DFT results

compound; functional; closest atomic contact across the interface [Å]; dipole-induced potential shift at the interface [eV]
fcc Ag(111) grown on rhombohedral SrCN2(11-20), fit 3; r²SCAN+rVV10; 2.45; 1.65
cubic TmAu(110) grown on monoclinic ScNbO4(010); r²SCAN+rVV10; 2.19; 0.206
hexagonal Mg(0001) grown on orthorhombic SrZrO3(001); r²SCAN+rVV10; 1.97; 1.59
P63/mmc AlTi4N3(0001) on P213 ZrOS(110); r²SCAN+rVV10; 2.03; 0.584